First-principles data

According to HSE06, a Br substitutional on F (BrF) in orthorhombic yttrium trifluoride (Pnma, no. 62) (site 4c, coordination 3 Y + 8 F, d_mean = 2.63 Å) has a d_NN(Br–Y) at q = 0 of 2.61 Å, a bromine displacement from the lattice site in the 0 charge state of 0.14 Å, a d_NN(Br–Y) at q = -2 of 2.66 Å, a bromine displacement from the lattice site in the -2 charge state of 0.28 Å, a d_NN(Br–Y) at q = -3 of 2.67 Å and a bromine displacement from the lattice site in the -3 charge state of 0.31 Å.